First-principles data

We ran r2SCAN meta-GGA on K2ThV2O8 (R-3m) and found that its ΔE$_{f}$ is -2.90 eV atom⁻¹.